We ran AM05 on Ba$_2$NbO$_6$Sb (space group C2/m, No. 12) and found that its computed smallest direct gap is 1.236 eV. We ran r2SCAN on SrAg2S2 (space group P-3m1) and found that its lattice constant a is 4.283 Å, its lattice constant c is 7.020 Å, its density is 5.472 g/cm³ and its mean distance to the nearest neighbour is 2.725 Å. We ran r²SCAN+rVV10 on PbSSeSn (space group R3m, No. 160) and found that its volume is 26.5 Å³/atom. When LuNaPo$_2$ (space group R-3m, No. 166) (uniaxial strain ε = +2.4% along [11-20]) is calculated with PBEsol (remark: doubtful), the mean electronic relative permittivity is 9.456 and the long-wavelength refractive index (mean over directions) is 3.075.